Formula, Symmetry, System, Theory, DOS within ~0.2 eV of E_F [states/eV per atom]
Pt2Co2GeSi3, "Pm, No. 6", -, optB86b-vdW, 0.239
tantalum carbide, "P-62m, No. 189", using the TaN cell parameters, vdW-DF-cx, 0.667